According to rVV10, C2H6Zn [P21/c] has an electron band mass of 1.08 m_e.

According to AM05, KTlPb2Br6 [R3] has an electron band mass of 0.57 m_e.

At the BEEF-vdW level, MgScInSiO6 [R3] (fixed MgAlInSiO6 cell) shows an electron band mass of 0.45 m_e.

At the r²SCAN level, Sb2O3 [P63mc] (at 4 GPa) shows an electron band mass of 0.42 m_e.

According to r²SCAN, Li4In2Al2Se3S5 [P1] has an electron band mass of 0.36 m_e.

At the LDA+U level, Pb2Zn2SSe3 [R3m] shows an electron band mass of 0.68 m_e.

At the HSE06+D3 level, B2S2O9 [C2] (at 1.5 GPa) shows an electron band mass of 0.60 m_e.

According to r²SCAN, Sn3Si3N8 [C2] (+1.5% uniaxial strain along [001]) has an electron band mass of 0.26 m_e.